Computed values

Compound; Symmetry; System; Theory; Result
YGa2; P6/mmm; at 1 GPa; r²SCAN; volume strain εV -1.212 %
NbTaC2; P4/mmm, #123; -; GGA-PBEsol; "orientation-averaged ρλ product 7.161 10⁻¹⁶ Ω m²; resistivity–mean free path product in the basal plane 7.204 10⁻¹⁶ Ω m²; ρλ along the c-axis 7.078 10⁻¹⁶ Ω m²; Voigt-Reuss-Hill Poisson ratio ν_VRH 0.207; longitudinal sound speed in the polycrystalline material 7.637 km/s; speed of sound (shear waves, polycrystal) 4.642 km/s"
HfMoCO; P3m1; -; PW91; ΔEf -1.0 eV atom⁻¹
Ga-I; -; -; GGA-PBEsol; longest Ga–X distance (X = first-shell neighbor) 2.771 angstrom